DFT results

crystal  system  theory  remark  segregation energy from an interstitial site in bulk NiSi (negative if bound) (most stable site) [eV]
interstitial N at the (011) twin boundary in MnP-type NiSi  one solute atom per 0.66 nm²  RPBE  not checked against measurements  -0.20